At the PBEsol+D3(BJ) level, K2CdGeSe2S2 (C2) (remark: doubtful) shows an orientationally averaged effective hole mass (harmonic average) of 1.076 mₑ.
According to HISS, a (100) slab of RuRh₄Pt₄ (about 8 Å thick (on the ordered crystal's own axes), with Pd for the outermost Pt) has a density of states within about 0.2 eV of the Fermi energy of 0.624 states/eV per atom.
According to r²SCAN, Ga(Zn) in Sr₃CoZnO₆ (R-3c) (1 in 4) has an energy of substitution of -1.8 eV.
According to vdW-DF-cx, the (11-20) surface of BaZn2Al (R3m) (6.5 Å film) has a γ_surf of 1.0 J/m2.
According to SevenNet-0+D3(BJ) (machine-learned potential), Na(Zn) in ilmenite-type zinc metastannate (1 in 8) has an energy of substitution of 0.3 eV.
According to PBEsol, Mg₂Pd₃Sn₂ (11-20) (R3m) (11.2 Å film) (remark: doubtful) has a density of states within about 0.2 eV of the Fermi energy of 0.462 states/eV per atom.
At the HSE06 level, Cd₂HgSe₂Te (Imm2) shows a ΔHf of -0.6 eV/atom.
According to HSE06, SrCa₄Ag₂ (P2₁/m) (remark: doubtful: it includes the strain energy of another functional's geometry) has a ΔHf of -0.1 eV/atom.